DFT results

metal-insulator-metal stack (amorphous HfO2, TaN(001) electrodes, O excess of 4.8 atoms/nm²), Ta atom (bonded to 5 N at 2.17 to 2.27 Å and 1 Ta at 2.85 Å; 2.1 Å from the defect's centre; 4.5 Å into the electrode from the electrode's other outer plane) at an N vacancy (4.4 Å into the electrode from the electrode's outer plane) in a stack
functional: LAK ΔSCF on r²SCAN geometries
remark: atoms' shifts narrowly missed their lab check; one small model of the interface; the stack has a lower, rebuilt form
defect-induced shift in the Ta 4f binding energy of the same atom: -0.57 eV